Simulation summary

η-manganese(II) nitride in I4/mmm
functional: HSEsol
remark: not the ground state
total magnetic moment per atom: 2.3 μB/atom

Ta3W2Mo, (100) film, about 8 Å thick (on the ordered crystal's own axes), with Co for the outermost W
functional: r2SCAN meta-GGA
total magnetic moment per atom: 0.1 μB/atom

cesium plutonyl chloride in C2/m
functional: HSE06 hybrid DFT
total magnetic moment per atom: 0.2 μB/atom

Co3Al2Si in P4/mmm, (110) surface, 7.9 Å film
functional: DFT-LDA
total magnetic moment per atom: 0.0 μB/atom